Crystal	Space group	Case	Method	Remark	Result
gaseous Cu(OEt)	-	name: ethoxocopper	binary-encounter-Bethe (BEB) theory on Hartree-Fock orbitals with an ωB97M-V threshold	not checked against measurements; Hartree-Fock's electronic state may differ from DFT's	total electron ionization cross section at 70 eV 9.90 Å²; total electron ionization cross section at 100 eV 10.2 Å²; total electron ionization cross section at 200 eV 9.03 Å²; total electron ionization cross section at 500 eV 5.95 Å²; total electron ionization cross section at 1000 eV 3.81 Å²
amorphous In-Ga-Zn-O (In:Ga:Zn = 3:2:1)	-	O atom (bonded to 3 Ga; 2.90 Å from the defect) at an O vacancy (charge +2; the missing O was bonded to 2 In and 1 Ga; nearest metals In at 2.0 Å, In at 2.4 Å, Ga at 2.6 Å, Ga at 3.0 Å and Ga at 3.4 Å)	r2SCAN	not checked against measurements; a learned potential made the glass; without the cell's charged background, about 0.2 eV higher per unit of positive charge; with the core hole its sign may differ	initial-state O 1s core-level binding energy shift relative to the O average in the defect-free film 0.25 eV; initial-state O 1s core-level binding energy shift relative to the same atom in the defect-free structure 0.05 eV
H interstitial in amorphous In-Ga-Zn-O (In:Ga:Zn = 5:1:6)	-	sample #6, 162 atoms	HSE06	a learned potential made the glass; not checked against measurements; the RPA puts such levels lower in energy	energy below the CB edge at which the formation energies of the most stable +1 site and the most stable -1 site cross (hydride only for charge -1) -0.95 eV; +1/-1 transition level depth below the conduction band edge, from the global-minimum site of each charge state -0.75 eV
the gas-phase reaction Si(iPr)4 → Si(iPr)3 + iPr	-	-	ωB97M(2)//PBE0-D3(BJ)	-	bond dissociation energy at 298 K (as an enthalpy) 349.5 kJ/mol
bare wz-ZnO(10-10)	-	top Zn atom (originally bonded to 3 O) carrying 2 CH3COO (the surface has 2 H on its O atoms), surface unit cell of 1.34 nm²	r2SCAN+rVV10	a state may be metastable	Bader partial charge on the zinc atom 1.37 e; overall QTAIM (Bader) charge of the ligands -1.45 e; outward displacement of the Zn atom 0.58 Å; d_min(Zn–surface) 1.99 Å; residual coordination number of the Zn atom to the surface 3
metal/barrier/metal stack of fcc Cu(111), 4 atomic planes of NaCl-structure TiC(001), and fcc Cu(111)	-	films in order from the bottom, supercell of 5/3/5 surface cells, strained ≤ 1.8% to match, close-packed rows of each film at 14° then 14° to those of the film below, no misorientation between the two leads	r2SCAN + Landauer transport	this method missed its lab check on sharp joins of pure metals; an idealized interface	specific resistance 8.37 fΩ m²; mean reflection coefficient for electrons 90.3 %; specific Landauer conductance (per unit area) 0.1079 ×10¹⁵ S/m²
single substitutional Mo impurity in the surface plane of Ru(10-11)	-	-	BEEF-vdW on rescaled rev-vdW-DF2 geometries	the same calculation in rev-vdW-DF2 missed its lab check on pure metals	reaction energy ΔE for host + Mo(s) → Mo-substituted host + Ru(s) -0.09 eV; E_seg (vs. equivalent site 4.4 Å deep, negative when this site is preferred) 0.19 eV
gaseous MoCl(OEt)	-	name: chloro(ethoxo)molybdenum	B2GP-PLYP-D3(BJ)//ωB97X-D3(BJ)	not checked against measurements; spin-contaminated	vertical electron affinity EA_v 0.72 eV
Si3N4	No. 176	β-Si3N4-type phase, tensile loading in the [0001] direction, all other stresses zero	r2SCAN	-	true tensile stress at 15% strain 51.7 GPa; true tensile stress at 17.5% strain 55.3 GPa; true tensile stress at 20% strain 57.8 GPa; true tensile stress at 22.5% strain 58.8 GPa; true tensile stress at 25% strain 58.8 GPa; true tensile stress at 26.2% strain 57.3 GPa
electron-induced loss of a singly charged iodine cation from gas-phase OsI4 leaving neutral OsI3 and 2 free electrons	-	-	r2SCAN-D4//ωB97X-D3(BJ)	not checked against measurements; includes a large, rough spin-orbit shift	thermochemical threshold Eth(0 K) 12.69 eV
N dangling bond bonded to two Si, close to the interface of Si2N2O on (001) Si	-	0.9 Å into the amorphous Si2N2O from interface 1, total charge 0, reaction: N-H → bare N + H in a nearby bond	HSE06	one path at one site in one model; the bonds that change differ from those named; not checked against measurements	energy of the initial state relative to the neutral passivated site alone 0.30 eV; energy of the transition state relative to the neutral passivated site alone 2.91 eV
AsH3 adsorbate on 4H-SiC(0001) with a complete Si–OH termination layer	-	adsorbed without dissociation, 1.02/nm²	r2SCAN+rVV10	an idealized termination	q_ads (Bader, net) 0.02 e; adsorption-induced change in vacuum level, ΔE_vac -0.02 eV